Computed values

| Formula | Space group | Case | Method | Remark | Total spin magnetic moment of the cell [μB] | Largest local spin magnetic moment μ$_{spin}$ [μB] |
|---|---|---|---|---|---|---|
| Hf$_{3}$N$_{2}$O$_{3}$ | Cmc2$_{1}$, No. 36 | neutral N$_{\mathrm{i}}$, 32-site supercell | Hartree-Fock | - | 1 | 0.355 |
| GaAl5N4P2 | Cm | neutral Al-on-P antisite (site 2 of 2), 24-atom cell | revTPSS | doubtful | 0.125 | 0.012 |
| K$_{2}$SiAs$_{2}$ | Ibam, No. 72 | Se$_{\mathrm{As}}$, site fraction 1/12 | r²SCAN | - | 1 | 0.242 |
| Mo2S3Te | Pmm2 | Bi substituting for Mo (site 4 of 4), 1 in 8 | HSE | doubtful | 0.500 | 0.465 |
| HgRhF$_{6}$ | R$\bar{3}$, No. 148 | neutral V$_{\mathrm{Hg}}$, 32-site supercell | DFT-LDA | - | 6 | 0.938 |
| CrPO$_{5}$ | Cc, No. 9 | neutral V$_{\mathrm{O}}$ (site 2 of 5), 28-site supercell | HLE16 | - | 6 | 3.236 |
| stannite-type Cu$_{2}$CdSiTe$_{4}$ | - | Re$_{\mathrm{Cd}}$, site fraction 1/4 | r²SCAN | doubtful: the moment doesn't fit the electron count, so bands are partly filled on this k-mesh | 1.859 | 1.080 |
| monoclinic barium carbonate | P2$_{1}$/m, No. 11 | B$_{\mathrm{C}}$, site fraction 1/8 | GGA-PBEsol | - | 0.980 | 0.187 |
| ordered Ba$_{0.5}$Ca$_{0.5}$RuO$_{4}$ | P$\bar{1}$, No. 2 | Cl$_{\mathrm{O}}$ (4-fold site), site fraction 1/24 | r²SCAN+D3(BJ) | - | 11 | 0.912 |
| Sc2InGaO6 | R3 | neutral Sc vacancy (site 2 of 2), 40-atom cell | GGA-PBEsol | - | 3 | 0.384 |
| epsilon-indium monoselenide | - | B$_{\mathrm{Se}}$ (site 2 of 2), site fraction 1/16 | rVV10 | - | 1 | 0.107 |
| gamma-GaSe | R3m | Co substituting for Se (site 2 of 2), 1 in 14 | rVV10 | doubtful: the moment doesn't fit the electron count, so bands are partly filled on this k-mesh | 0.844 | 0.980 |
| ordered Sr$_{0.5}$Ca$_{0.5}$SO$_{4}$ | P$\bar{3}$m1, No. 164 | N$_{\mathrm{O}}$ (1-fold site), site fraction 1/24 | r²SCAN+D3(BJ)-ATM | - | 1 | 0.508 |
| pentavanadium octasulfide | C2/m, No. 12 | La$_{\mathrm{V}}$ (site 3 of 3), site fraction 1/10 | HISS | - | 16 | 1.933 |
| Sr$_{2}$HfCoO$_{6}$ | I4/mmm, No. 139 | C$_{\mathrm{O}}$, site fraction 1/18 | HSE | - | 1 | 0.378 |
| wolframite-type gallium tantalate | P2/c, No. 13 | Ir$_{\mathrm{Ta}}$, site fraction 1/4 | r²SCAN+rVV10 | - | 2 | 0.920 |